Simulation summary

| Formula | Symmetry | System | Functional | Remark | Result |
|---|---|---|---|---|---|
| a-InGaZnO (In:Ga:Zn = 1:1:2) with one O atom replaced by F | - | site: O, original neighbors: Zn 1.93 Å, Zn 2.01 Å, In 2.08 Å, Zn 2.11 Å | HSE06 | a learned potential made the glass; not checked against measurements; one site in one model | Ec − ε(+/-) -0.29 eV |
| clean anatase TiO2(101) with adsorbed Br2 | - | non-dissociative adsorption, θ = 0.86 nm⁻² | r2SCAN+rVV10 | - | E_def,surf 0.03 eV; distortion energy of the adsorbate, E_dist,ads 0.00 eV; ΔE_int of the deformed adsorbate and slab -0.55 eV; nonlocal dispersion component of E_ads -0.23 eV; ZPE change on adsorption 0.01 eV; highest harmonic vibrational frequency of the adsorbate 323 cm-1 |
| clean AlN(10-10) | - | reaction Si (adatom) + Al (top layer) → Si (top layer) + Al (adatom) (an adatom's exchange into the top layer), 1.23 nm² cell | r2SCAN+rVV10 | not checked against measurements | Ea 1.59 eV; activation energy of the reverse reaction 1.54 eV |
| amorphous HfO2 layer between (001)-oriented TiN electrodes with an additional 5.2 oxygen atoms per square nanometre | - | O atom (bonded to 3 Hf at 2.04 to 2.18 Å; 2.5 Å from the defect's centre; 4.4 Å into the amorphous HfO2 from the electrode's outer plane) at interstitial O (4.3 Å into the amorphous HfO2 from the electrode's outer plane) in a stack | r2SCAN ΔSCF | atoms' shifts narrowly missed their lab check; one small model of the interface; the stack has a lower, rebuilt form; includes a wider rearrangement of the stack; atoms move off their sites; the shift's zero is unsure by a few tenths of an eV | O 1s core-level shift relative to the mean binding energy 3 to 5.5 Å from the metal in defect-free amorphous HfO2 -0.34 eV |
| gaseous PbF4⁻ | - | doublet, anion of: lead tetrafluoride | ωB97X-D3(BJ) | - | E_ZPE 0.132 eV; min. harmonic vib. freq. 55 cm-1; highest harmonic vibrational frequency 454 cm-1 |
| Mo (molybdenum) | Im-3m, cubic | La_Mo at the unstable stacking fault along the 1/2[1-11] slip path on (110) | PBEsol on r2SCAN geometries | not checked against measurements; the reference site may not be converged | E_seg at the site nearest the fault plane, negative for binding -1.144 eV |
| clean (-111)-oriented monoclinic HfO2 surface | - | C atom (bonded to 2 O, and to O and Hf of the surface) of intact adsorbed CO2, θ = 0.76 nm⁻² | r2SCAN ΔSCF on r2SCAN+rVV10 geometries | not checked against measurements; less sure, as electrons probably drifted into a level that the hole pulls down | C 1s BE shift from C with 2 bonded O neighbors in CO2 vapor -2.82 eV; final-state contribution to the C 1s core-level shift relative to C bonded to 2 O in gas-phase CO2 -2.93 eV |
| bare RuAl(110) surface | - | surface Al atom (bonded to 6 Ru and 3 Al, and to N of the adsorbate; level with the adsorbate-free surface's top heavy atom) beside adsorbed atomic N, θ = 1.00 nm⁻² | PBEsol ΔSCF on r2SCAN+rVV10 geometries | its lab check passed, but had no case like this; its calibration, in a metal, may not carry over | aluminum 2p3/2 electron binding energy below the Fermi level after calibration against a single experimental peak 72.25 eV |
| bond scission in a free HfCl2(NH2) molecule to form HfCl2 and NH2 | - | - | B2GP-PLYP-D3(BJ)//ωB97X-D3(BJ) | not checked against measurements; spin-contaminated | 0 K bond dissociation energy 4.57 eV |
| InGaZnO4 in the amorphous state | - | O atom (bonded to 2 In, 1 Ga and 1 Zn; 3.12 Å from the defect) at interstitial H (charge -1; as H on metal; nearest metals In at 1.7 Å, Ga at 2.4 Å, In at 2.6 Å, In at 3.1 Å and In at 3.2 Å) | r2SCAN | such values missed their lab check; a learned potential made the glass; usually not the lowest form at this charge; the sign means little, as η is near 1 | electric quadrupole coupling constant C_Q of the O-17 nucleus -2.61 MHz; quadrupolar asymmetry parameter ηQ 0.99 |
| SiO2/Si0.5Ge0.5(001) strained to Si | - | Si dangling bond (backed by two Si and one Ge, a centre of the Pb family) near the interface, 0.9 Å into the Si0.5Ge0.5 from interface 1, total charge +1, reaction: Si-H + H on an anion → bare Si + H2 | HSE06 + transition-state theory with a kT/h prefactor | one path at one site in one model; this method missed its lab check | log10 k_−1 (k_−1 in s⁻¹, reverse step, ZPE-corrected) at 125 °C 9.9; log10 k_−1 (k_−1 in s⁻¹, reverse step, ZPE-corrected) at 400 °C 11.4 |
| amorphous Al2O3 with 7.2 OH per nm² | - | reaction [C3H7O]* + MoCl5 → Cl* + [C3H7O]MoCl4 at a full inhibitor layer of isopropanol (bound by iPrOH + OH* → C3H7O* + H2O; 3.6 per nm²), less one molecule per cell,, 1.11 nm² cell, gas at 10 Pa | transition-state theory on rev-vdW-DF2//r2SCAN+rVV10 | not checked against measurements; an unconfirmed saddle; one patch of a glass that a learned potential made; the slab has a lower form; with estimated vibrations | log10(net TOF / s⁻¹) at 250 °C, without competing reactions 2.9; log10(net TOF / s⁻¹) at 400 °C, without competing reactions 1.8; log10(net TOF / s⁻¹) at 550 °C, without competing reactions 1.1 |
| amorphous In-Ga-Zn-O (In:Ga:Zn = 2:1:1) | - | O atom (bonded to 2 In and 1 Ga at 1.82 to 2.13 Å), sample 5, generated by quenching, no defect introduced | HSE06 on r2SCAN geometries | such values missed their lab check; a learned potential made the glass | electric quadrupole coupling constant C_Q of the O-17 nucleus 5.26 MHz |
| dissociation of an isolated SiF3Br molecule into SiF2Br and F⁻ upon capture of a free electron | - | - | CCSD(T)//ωB97X-D3(BJ) | not checked against measurements | thermochemical threshold Eth(0 K) 3.55 eV |
| Rh (metallic rhodium) | Fm-3m, cubic | Mn_Rh at the unstable stacking fault along the 1/6[11-2] slip path on (111) | r2SCAN | - | μ(Mn) at the nearest site to the fault plane 3.70 μ_B; local magnetic moment on Mn in the bulk-like region away from the fault 3.63 μ_B |
| OH/H-terminated Si(100)-(2×1) (one of each per dimer, all OH on the same side of the row) after replacement of 3.4 OH per nm² by Cl | - | recoil ejection of Cl from the surface, 5.035 eV Cl recoil perpendicular to and away from the surface, outermost site, 1 Cl–Si surface bond, cell area 1.18 nm², 0 K, one run | r2SCAN molecular dynamics | - | Cl rise (t = 10.18 fs) 0.51 Å; Cl rise (t = 22.53 fs) 1.04 Å; Cl rise (t = 37.93 fs) 1.57 Å; Cl rise (t = 55.53 fs) 2.03 Å; Cl rise (t = 79.73 fs) 2.52 Å; Cl rise (t = 108.33 fs) 3.00 Å |